First-principles data

| Formula | Case | Method | Remark | Result |
|---|---|---|---|---|
| bare TiN(100) surface | reaction BuSH → SH* + C4H9* (BuSH = butanethiol), 1.16 nm² cell | RPBE//r²SCAN+rVV10 | r2SCAN+rVV10 missed its lab check on barriers | E$_{TS}$ − E$_{IS}$, with the adsorbed state as initial state (IS) 0.95 eV; apparent barrier (transition state vs. separated reactants) 1.13 eV |
| Ge(001) 2×1 surface without co-adsorbates | reaction GeH3* → GeH2* + H* (decomposition of an adsorbed fragment; the group's H moves to a surface Ge atom that is three or more bonds from its site, and its Ge atom bonds to a surface Ge atom that is two bonds from its site) at the two atoms of one dimer (Ge-GeH3 and Sn-H), 2.56 nm² cell | r²SCAN+rVV10 | this method missed its lab check on barriers; a lower path may exist; the saddle covers only part of the step | activation energy E$_{a}$ 1.19 eV |
| fully strained Si$_{0.5}$Ge$_{0.5}$(001)-(2×1) on the Si lattice, H-covered, in-plane strain −2.0% | reaction H* + H* → H2(g) (recombinative desorption) at the two atoms of one dimer (Si-H and Si-H), 2.36 nm² cell | HSE06-D3(BJ)//r²SCAN+rVV10 | r2SCAN+rVV10 missed its lab check on barriers; one random arrangement of the alloy | activation energy E$_{a}$ 2.64 eV; reverse activation barrier measured from the adsorbed final state 0.58 eV |
| amorphous TiO$_{2}$ surface with an OH density of 4.1 nm⁻² | reaction C6H6N* + H* → aniline at a full inhibitor layer of aniline (bound by aniline + OH* → C6H6N* + H2O; 2.7 per nm²), 1.46 nm² cell | HSE06-D3(BJ)//r²SCAN+rVV10 | r2SCAN+rVV10 missed its lab check on layers' densities and losses; one patch of a glass that a learned potential made | reaction barrier 0.60 eV; reaction energy to the adsorbed products -0.29 eV; energy of reaction to the separated products 1.33 eV; desorption energy of the gaseous by-product 1.62 eV |
| α-cristobalite SiO$_{2}$(101) surface with a single-silanol density of 4.9 nm⁻² | reaction O-Hf(C5H5)(NMe2)2* → O-Hf(C5H5)(NMeCH2)* + HNMe2 (hydrogen transfer between ligands; following O-H* + HfCp(NMe2)3 → O-Hf(C5H5)(NMe2)2* + HNMe2; the grafted Hf is bonded to one O of the surface), 1.63 nm² cell | r²SCAN+rVV10 | not checked against measurements | activation energy E$_{a}$ 1.53 eV; reverse activation barrier measured from the adsorbed final state 0.79 eV |
| hydrogenated amorphous silicon carbonitride (SiCN:H) with 39% H (modelled as Si36N22C28H54) | reaction Si-CH3 + NH3 → Si-NH2 + CH4 of one molecule with one Si-CH3 bond, at the bond with the lowest transition state found | rev-vdW-DF2 on r²SCAN+rVV10 geometries | barely checked against measurements; the glass is a bond-switching model; probably about 0.2 eV too low, to judge by coupled cluster on molecules | barrier height from the molecule's lowest-energy configuration adjacent to the bond 1.70 eV |
| a-Al$_{2}$O$_{3}$ with 7.2 F/nm² | ligand transfer F* + TiCl4 → Cl* + TiFCl3, which hands Cl to a top Al atom (originally bonded to 2 O and 2 F), 1.11 nm² cell | HSE06-D3(BJ)//r²SCAN+rVV10 | r2SCAN+rVV10 missed its lab check on barriers; a higher saddle may lie on the way; a lower path may exist; much of the barrier may be the way back from a partly reacted state; one patch of a glass that a learned potential made; the surface is metastable, as it has a lower form | forward activation barrier starting from the adsorbed reactant 0.65 eV; energy of the transition state relative to the isolated reactants -0.26 eV; reverse reaction barrier with the products still adsorbed 0.77 eV; effective activation energy E$_{a}$,eff (largest uphill climb from any state to a later one, desorption included) 1.01 eV |
| Mo (110), bare | reaction [CH3S]* + MoCl5 → Cl* + [CH3S]MoCl4 at a full inhibitor layer of methanethiol (bound by MeSH → CH3S* + ½ H2; 7.8 per nm²), 1.54 nm² cell | optB88-vdW//r²SCAN+rVV10 | not checked against measurements; from a constrained structure, not a true saddle; the adsorbed precursor is ionized, so this holds only at about one per cell | E$_{TS}$ − E$_{IS}$, with the adsorbed state as initial state (IS) 2.09 eV |
| hydrogenated amorphous silicon, with 10% H (modelled as H12Si108) | reaction Si-H + HF → Si-F + H2 of one molecule with one Si-H bond, mean over 3 typical bonds | r²SCAN+rVV10 | barely checked against measurements; a learned potential made the glass; probably about 0.2 eV too low, to judge by coupled cluster on molecules | barrier height from the molecule's lowest-energy configuration adjacent to the bond 1.39 eV |
| otherwise clean AlN(11-20) | reaction NH2* → NH* + H* (decomposition of an adsorbed fragment; the group's H moves to a surface N atom that is three or more bonds from its site, and its N atom bonds to a surface Al atom that is two bonds from its site) at two bonded surface atoms (Al-NH2 and N-H), 1.07 nm² cell | HSE06-D3(BJ)//r²SCAN+rVV10 | r2SCAN+rVV10 missed its lab check on barriers | E$_{a}$ 1.81 eV; E$_{a}$,rev 0.20 eV |
| (110) face of silicon in which every outermost atom carries one hydrogen atom | reaction Si-H* + PH2(tBu) → Si-PH2* + isobutane (PH2(tBu) = (tert-butyl)phosphine), 1.25 nm² cell | ωB97M-V//r²SCAN+rVV10 | r2SCAN+rVV10 missed its lab check on barriers; from a constrained structure, not a true saddle | E$_{TS}$ − E$_{IS}$, with the adsorbed state as initial state (IS) 4.22 eV; apparent barrier (transition state vs. separated reactants) 3.85 eV |
| a-SiOCN containing 11 at.% H (Si$_{40}$O$_{40}$N$_{18}$C$_{10}$H$_{14}$ cell) | reaction Si-N + H2O → Si-OH + H-N of one molecule with one Si-N bond, at one 1.76 Å bond picked as typical, with the attacked Si bonded to 2 O and 2 N, and the leaving N to 3 Si at angles of 119° and 124° to the bond | r²SCAN on r²SCAN+rVV10 geometries | barely checked against measurements; the glass is a bond-switching model; probably about 0.2 eV too low, to judge by coupled cluster on molecules | barrier height from the molecule's lowest-energy configuration adjacent to the bond 2.05 eV |
| 4H-SiC(0001) with a monolayer of H (one on each outermost Si atom) | etch step (*C)2SiH2 + H(g) → (*C)SiH3 + *C• (H• breaking the Si-C back bond, from the Si side; once the site has reacted with 1 H2), 0.98 nm² cell | RPBE//r²SCAN+rVV10 | r2SCAN+rVV10 missed its lab check on barriers; a lower path may exist; on the hexagonally stacked one of this polytype's two terraces; semilocal DFT tends to lower or remove radicals' barriers | E(TS) − E(adsorbed reactants) 0.16 eV; E(TS) − E(separated reactants) 0.24 eV; ΔE‡_overall (maximum of E$_{j}$ − E$_{i}$ with state j after state i) 0.24 eV |
| α-AlF$_{3}$(01$\bar{1}$2), 5c site | ligand transfer F* + HCOOH → HCOO* + HF, which hands HCOO to a top Al atom (originally bonded to 5 F), 1.92 nm² cell | HSE06-D3(BJ)//r²SCAN+rVV10 | r2SCAN+rVV10 missed its lab check on barriers; a lower path may exist | forward activation barrier starting from the adsorbed reactant 1.78 eV; energy of the transition state relative to the isolated reactants -0.24 eV; reverse reaction barrier with the products still adsorbed 1.63 eV |
| chlorinated ($\bar{1}$11) surface of monoclinic HfO$_{2}$ with terminal and bridging Cl coverages of 2.3 and 6.9 nm⁻², respectively | reaction Cl* + MoOCl4 → MoOCl5* (bound by one of its O in the place of that Cl), 1.31 nm² cell | rev-vdW-DF2//r²SCAN+rVV10 | r2SCAN+rVV10 missed its lab check on barriers; includes the strain of a crowded layer | E$_{TS}$ − E$_{IS}$, with the adsorbed state as initial state (IS) 0.89 eV; apparent barrier (transition state vs. separated reactants) 0.37 eV |
| β-Si$_{3}$N$_{4}$(0001) surface with 6.0 NH$_{2}$/nm² and 6.0 NH/nm² | reaction N-H* + N-SiCl3* → (N)2SiCl2* + HCl (later ligand exchange; following N-H* + SiCl4 → N-SiCl3* + HCl; the grafted Si is bonded to one NH of the surface), 1.50 nm² cell | RPBE//r²SCAN+rVV10 | r2SCAN+rVV10 missed its lab check on barriers | activation energy E$_{a}$ 2.53 eV; reverse activation barrier measured from the adsorbed final state 1.71 eV |
| borophosphosilicate glass with a 3:2:14 molar ratio of boron to phosphorus to silicon (model composition Si$_{28}$B$_{6}$P$_{4}$O$_{75}$) | reaction Si-O + NH3 → Si-NH2 + H-O of one molecule with one Si-O bond, at one 1.64 Å bond picked as typical, with the attacked Si bonded to 4 O, and the leaving O to 2 Si at an angle of 128° to the bond | rev-vdW-DF2 on r²SCAN+rVV10 geometries | barely checked against measurements; the glass is a bond-switching model; other bonds change too; probably about 0.2 eV too low, to judge by coupled cluster on molecules; includes the molecule's move from another atom, where it may react more easily | barrier height from the molecule's lowest-energy configuration adjacent to the bond 2.57 eV |
| amorphous Ta$_{2}$O$_{5}$ surface with an OH density of 4.7 nm⁻² | reaction O-H* + RuCpEt(CO)2 → O-RuEt(CO)2* + CpH (RuCpEt(CO)2 = dicarbonyl(cyclopentadienyl)(ethyl)ruthenium), 1.27 nm² cell | ωB97M-V//r²SCAN+rVV10 | r2SCAN+rVV10 missed its lab check on barriers; one patch of a glass that a learned potential made; the slab has a lower form | E$_{TS}$ − E$_{IS}$, with the adsorbed state as initial state (IS) 1.89 eV; apparent barrier (transition state vs. separated reactants) 0.69 eV |
| bare Ru(0001) | reaction SiMe3* → SiMe2* + Me* (further dissociation; following SiMe3(NMe2) → SiMe3* + NMe2*; the grafted Si is bonded to three Ru of the surface), 1.01 nm² cell | rev-vdW-DF2//r²SCAN+rVV10 | not checked against measurements | activation energy E$_{a}$ 0.17 eV; E$_{a}$,rev 0.37 eV |
| Si$_{27}$C$_{18}$O$_{45}$H$_{54}$ model of organosilicate glass (SiCOH) with a methyl-to-silicon ratio of 2:3 | reaction Si-O + CH3OH → Si-OCH3 + H-O of one molecule with one Si-O bond, at the bond with the lowest transition state found | r²SCAN on r²SCAN+rVV10 geometries | barely checked against measurements; the glass is a bond-switching model; probably about 0.2 eV too low, to judge by coupled cluster on molecules | barrier height from the molecule's lowest-energy configuration adjacent to the bond 1.27 eV |
| Nb(110) + 0.8 F nm⁻² (terrace) | etch step *NbF3 + *F → NbF4(g) (the Nb is an adatom, and takes F from the terrace), 1.23 nm² cell | rev-vdW-DF2//r²SCAN+rVV10 | not checked against measurements; a higher saddle may lie on the way | energy barrier 0.55 eV; reverse reaction barrier with the products still adsorbed 0.04 eV |
| HfF4(100) with one added HfF4 unit | ligand transfer F* + TiCl4 → Cl* + TiFCl3, which hands Cl to the added Hf atom (originally bonded to 6 F), 1.52 nm² cell | RPBE//r²SCAN+rVV10 | r2SCAN+rVV10 missed its lab check on barriers; a higher saddle may lie on the way | forward activation barrier starting from the adsorbed reactant -0.12 eV; energy of the transition state relative to the isolated reactants 0.52 eV; reverse reaction barrier with the products still adsorbed 0.14 eV; effective activation energy E$_{a}$,eff (largest uphill climb from any state to a later one, desorption included) 0.64 eV |
| bare GaAs (001) slab with a c(4×4)β surface reconstruction | reaction Ga(CH3)3(g) → Ga(CH3)2* + CH3* (dissociative adsorption) at the two atoms of one dimer (bare As and bare As), the dimer is the middle one of its block, 1.28 nm² cell | r²SCAN+rVV10 | this method missed its lab check on barriers | surface reaction barrier from the adsorbed reactant, E$_{act}$ 1.33 eV; apparent activation energy (TS relative to the separated reactants) 0.75 eV; E$_{a}$,rev 1.89 eV; overall barrier height, largest energy difference between any state and a later, higher one 1.33 eV |